DFT results

IrRhAgGa (F-43m) was studied in MN12-L, where its mean density of states in a window of roughly ±0.2 eV centred on EF equals 0.834 states/eV per atom and its average band velocity magnitude at EF equals 4.333 10⁵ m/s. Within PBEsol, Ti6Ga2C (P4/mmm) (-2% uniaxial deformation along [001]) is found to have a mean density of states in a window of roughly ±0.2 eV centred on EF of 1.044 states/eV per atom, an energy difference ΔE with respect to the unstrained lattice of 2.766 meV atom⁻¹ and a σ (uniaxial, tension positive) of -3.016 GPa. PtPdGeSi (Pmn21) was studied in vdW-DF-C09, where its mean density of states in a window of roughly ±0.2 eV centred on EF equals 0.264 states/eV per atom. Within PBEsol, La2PtPdP2 (P-6m2) ((0001) biaxial strain, ε = +2%) is found to have a mean density of states in a window of roughly ±0.2 eV centred on EF of 0.297 states/eV per atom, an energy difference ΔE with respect to the unstrained lattice of 12.51 meV atom⁻¹ and an average in-plane stress (σxx + σyy)/2 (tensile > 0) of 4.721 GPa. Within TM, HfAuIn (Cmcm) is found to have a mean density of states in a window of roughly ±0.2 eV centred on EF of 0.391 states/eV per atom and an E − E(F-43m) of 26.93 meV atom⁻¹. Within HSE06, ZrPd (Cmcm) is found to have a mean density of states in a window of roughly ±0.2 eV centred on EF of 0.428 states/eV per atom and an average band velocity magnitude at EF of 3.894 10⁵ m/s. Within r²SCAN, La3CuAl3Ge2 (P-62m) is found to have a mean density of states in a window of roughly ±0.2 eV centred on EF of 0.501 states/eV per atom. Mg2Zr2Au2AgZn (P-4m2) was studied in HSE06, where its mean density of states in a window of roughly ±0.2 eV centred on EF equals 0.232 states/eV per atom. Within HSE06, Ta2WMo3 (P4/mmm) is found to have a mean density of states in a window of roughly ±0.2 eV centred on EF of 0.383 states/eV per atom. Experiment gives unstrained Mn3Pt (cubic, Pm-3m) an ordered moment of 3 μB (for Mn, 77 K). Within r2SCAN+rVV10, Mn3Pt (P63/mmc) (in the Mn3Pb lattice) is found to have a mean density of states in a window of roughly ±0.2 eV centred on EF of 0.738 states/eV per atom, a spin polarisation in the vicinity of the Fermi level of -53.89 % and a largest on-site spin moment of 4.266 μ_B. Within r²SCAN, MgYIr2Ga2 (P-3m1) ((0001) biaxial strain, ε = -1%) is found to have a mean density of states in a window of roughly ±0.2 eV centred on EF of 0.258 states/eV per atom, an energy difference ΔE with respect to the unstrained lattice of 3.607 meV atom⁻¹ and an average in-plane stress (σxx + σyy)/2 (tensile > 0) of -3.303 GPa. Within HSE12s, Ga3AlAsSb3 (P3m1) is found to have a mean density of states in a window of roughly ±0.2 eV centred on EF of 0.017 states/eV per atom.